Compound  Space group  System  Method  Remark  Result  measured
NaSbSeTe  R3m  -  HSE06 hybrid DFT  -  D_calc 5.115 g/cm³; average distance from each atom to its closest neighbor 2.964 angstrom; lattice parameter a 4.238 angstrom; unit-cell edge length c 21.99 angstrom; ⟨dNN⟩ (Na site, 6-fold coordination) 3.157 angstrom  -
Lu₂GeBr₂  P-3m1  -  rev-vdW-DF2  -  D_calc 7.124 g/cm³; average distance from each atom to its closest neighbor 2.831 angstrom; lattice parameter a 4.018 angstrom; unit-cell edge length c 9.710 angstrom; ⟨dNN⟩ (Lu site, 6-fold coordination) 2.843 angstrom  -
NaAc₂RuSe₆  Fm-3m  -  r2SCAN meta-GGA  not the ground state  D_calc 6.804 g/cm³; average distance from each atom to its closest neighbor 2.682 angstrom; lattice parameter a 10.09 angstrom; ⟨dNN⟩ (Ru site, 6-fold coordination) 2.440 angstrom  -
Zn₆S₄SeTe  P3m1  -  r2SCAN meta-GGA  -  D_calc 4.681 g/cm³; average distance from each atom to its closest neighbor 2.366 angstrom; lattice parameter a 3.925 angstrom; unit-cell edge length c 19.33 angstrom; ⟨dNN⟩ (Zn site, 4-fold coordination) 2.411 angstrom  -
InCuS₂  R-3m  -  HSE06 hybrid DFT  -  D_calc 4.406 g/cm³; average distance from each atom to its closest neighbor 2.262 angstrom; lattice parameter a 3.877 angstrom; unit-cell edge length c 21.07 angstrom; ⟨dNN⟩ (In site, 6-fold coordination) 2.624 angstrom  InCuS2 (chalcopyrite, I-42d): density = 4.75 g/cm³
SnSe  F-43m  -  rev-vdW-DF2  -  D_calc 4.313 g/cm³; average distance from each atom to its closest neighbor 2.913 angstrom; lattice parameter a 6.727 angstrom; closest interatomic contact involving tin 2.913 angstrom  SnSe (orthorhombic, Pnma): density = 6.18 g/cm³
HfRhIn5  P4/mmm  -  r2SCAN meta-GGA  -  D_calc 9.421 g/cm³; average distance from each atom to its closest neighbor 2.840 angstrom; lattice parameter a 4.566 angstrom; unit-cell edge length c 7.232 angstrom; ⟨dNN⟩ (Rh site, 8-fold coordination) 2.730 angstrom  -
Pb₂IrO₄  I4/mmm  -  r2SCAN meta-GGA  -  D_calc 11.11 g/cm³; average distance from each atom to its closest neighbor 2.132 angstrom; lattice parameter a 3.950 angstrom; unit-cell edge length c 12.85 angstrom; ⟨dNN⟩ (Pb site, 9-fold coordination) 2.741 angstrom  -
AuGaCl₄  P-1  -  rev-vdW-DF2  -  D_calc 4.094 g/cm³; average distance from each atom to its closest neighbor 2.223 angstrom; lattice parameter a 6.246 angstrom; b 7.141 angstrom; unit-cell edge length c 7.641 angstrom; ⟨dNN⟩ (Au site, 2-fold coordination) 2.317 angstrom  -
Ba₆HfSn₃O₁₄  Amm2  -  r2SCAN meta-GGA  -  D_calc 7.048 g/cm³; average distance from each atom to its closest neighbor 2.237 angstrom; lattice parameter a 5.871 angstrom; b 5.871 angstrom; unit-cell edge length c 21.64 angstrom; ⟨dNN⟩ (Sn site, 6-fold coordination) 2.076 angstrom  -
Co₆AlGaSi₄  P6/mmm  -  r2SCAN meta-GGA  -  D_calc 6.157 g/cm³; average distance from each atom to its closest neighbor 2.325 angstrom; lattice parameter a 4.895 angstrom; unit-cell edge length c 7.312 angstrom; ⟨dNN⟩ (Co site, 10-fold coordination) 2.393 angstrom  -
Sc₂In₂AlN₅  R3m  -  r2SCAN meta-GGA  -  D_calc 6.117 g/cm³; average distance from each atom to its closest neighbor 2.224 angstrom; lattice parameter a 3.175 angstrom; unit-cell edge length c 38.86 angstrom; ⟨dNN⟩ (Al site, 6-fold coordination) 2.142 angstrom  -
Ti₅Ag₃Ga₂  P3m1  -  r2SCAN meta-GGA  -  D_calc 6.897 g/cm³; average distance from each atom to its closest neighbor 2.813 angstrom; lattice parameter a 2.918 angstrom; unit-cell edge length c 22.94 angstrom; ⟨dNN⟩ (Ag site, 12-fold coordination) 2.900 angstrom  -
CoRu₈  I4/mmm  -  r2SCAN meta-GGA  -  D_calc 12.13 g/cm³; average distance from each atom to its closest neighbor 2.632 angstrom; lattice parameter a 7.957 angstrom; unit-cell edge length c 3.750 angstrom; ⟨dNN⟩ (Co site, 12-fold coordination) 2.639 angstrom  -
Ag₂AlGaO₄  P2/m  -  HSE06 hybrid DFT  -  D_calc 6.775 g/cm³; average distance from each atom to its closest neighbor 1.976 angstrom; lattice parameter a 5.104 angstrom; b 2.941 angstrom; unit-cell edge length c 6.377 angstrom; conventional-cell β 105.5 deg  -
La₂CoIr₃B₄C₂  P4₂/nnm  -  r2SCAN meta-GGA  -  D_calc 10.62 g/cm³; average distance from each atom to its closest neighbor 1.946 angstrom; lattice parameter a 5.418 angstrom; unit-cell edge length c 10.45 angstrom  -
C32H34N2O2Se2  P-1  -  r2SCAN+D3(BJ)  -  D_calc 1.625 g/cm³; average distance from each atom to its closest neighbor 1.169 angstrom; lattice parameter a 5.023 angstrom; b 8.206 angstrom; ⟨dNN⟩ (Se site, 2-fold coordination) 1.880 angstrom  -
Na2BaSrB2O6  C2/m  C2/m order with 40% unlike pairs  r2SCAN meta-GGA  -  D_calc 4.190 g/cm³; average distance from each atom to its closest neighbor 1.749 angstrom; lattice parameter a 13.92 angstrom; b 5.486 angstrom; unit-cell edge length c 9.355 angstrom; conventional-cell β 120.4 deg  -
Au (gold)  Cmcm  -  r2SCAN meta-GGA  -  D_calc 18.58 g/cm³; unit-cell edge length c 4.845 angstrom  Au (Fm-3m): density = 19281 kg/m³ (hard drawn)
La₃Cr₂N₆  I4/mmm  spins alternating (110) planes  r2SCAN meta-GGA  -  D_calc 6.726 g/cm³; average distance from each atom to its closest neighbor 2.070 angstrom  -
Cd₂Si₂PAs₃  Cm  P1 order with 50% unlike pairs  r2SCAN meta-GGA  -  D_calc 4.722 g/cm³; average distance from each atom to its closest neighbor 2.350 angstrom; lattice parameter a 11.44 angstrom; b 8.028 angstrom; unit-cell edge length c 8.217 angstrom; conventional-cell β 90.16 deg  -
LaYH₂I₄  C2/m  -  rVV10  -  D_calc 5.366 g/cm³; average distance from each atom to its closest neighbor 2.745 angstrom; lattice parameter a 31.73 angstrom; b 4.126 angstrom; unit-cell edge length c 7.156 angstrom; conventional-cell β 103.0 deg  -
Mo₂MnS₂Se₄  P3m1  -  rVV10  not the ground state  D_calc 5.691 g/cm³; average distance from each atom to its closest neighbor 2.487 angstrom; lattice parameter a 3.300 angstrom; unit-cell edge length c 19.40 angstrom; ⟨dNN⟩ (Mn site, 6-fold coordination) 2.347 angstrom  -
Rh₂AgGe  P4/mmm  P4/mmm order with 67% unlike pairs  r2SCAN meta-GGA  -  D_calc 10.98 g/cm³; average distance from each atom to its closest neighbor 2.668 angstrom  -
MnPtSi2  P21  -  DFT (PBEsol)  -  D_calc 9.882 g/cm³; average distance from each atom to its closest neighbor 2.331 angstrom; lattice parameter a 4.559 angstrom; b 4.574 angstrom; unit-cell edge length c 4.935 angstrom; conventional-cell β 90.37 deg  -
ZrNbO4  Pmmm  -  r2SCAN meta-GGA  -  D_calc 5.541 g/cm³; average distance from each atom to its closest neighbor 2.056 angstrom; lattice parameter a 3.142 angstrom; b 6.872 angstrom; unit-cell edge length c 6.887 angstrom; ⟨dNN⟩ (Nb site, 6-fold coordination) 2.071 angstrom  -
Zr2TiGe2  P4/mbm  -  r2SCAN meta-GGA  -  D_calc 6.757 g/cm³; average distance from each atom to its closest neighbor 2.673 angstrom; lattice parameter a 6.973 angstrom; unit-cell edge length c 3.796 angstrom; ⟨dNN⟩ (Ge site, 9-fold coordination) 2.767 angstrom  -
PbCl₂F₃I  Cmce  at 0.5 GPa  rVV10  -  D_calc 5.123 g/cm³; average distance from each atom to its closest neighbor 2.339 angstrom; ⟨dNN⟩ (Pb site, 3-fold coordination) 2.212 angstrom  -
Ni5Si  P-62m  -  r2SCAN meta-GGA  -  D_calc 8.552 g/cm³; average distance from each atom to its closest neighbor 2.445 angstrom; lattice parameter a 4.245 angstrom; unit-cell edge length c 4.001 angstrom; ⟨dNN⟩ (Ni site, 12-fold coordination) 2.451 angstrom  -
LiCuHgSnTe₄  I-4  -  r2SCAN meta-GGA  -  D_calc 5.917 g/cm³; average distance from each atom to its closest neighbor 2.657 angstrom; lattice parameter a 6.384 angstrom; unit-cell edge length c 12.40 angstrom; ⟨dNN⟩ (Li site, 4-fold coordination) 2.734 angstrom  -
Cr₃In  Pm-3n  -  r2SCAN meta-GGA  -  D_calc 8.388 g/cm³; average distance from each atom to its closest neighbor 2.445 angstrom; lattice parameter a 4.751 angstrom; ⟨dNN⟩ (In site, 12-fold coordination) 2.656 angstrom  -
Ti₃CrB₄  R-3m  -  DFT (PBEsol)  -  D_calc 4.701 g/cm³; average distance from each atom to its closest neighbor 2.175 angstrom; lattice parameter a 3.103 angstrom; unit-cell edge length c 30.34 angstrom; ⟨dNN⟩ (B site, 6-fold coordination) 2.195 angstrom  -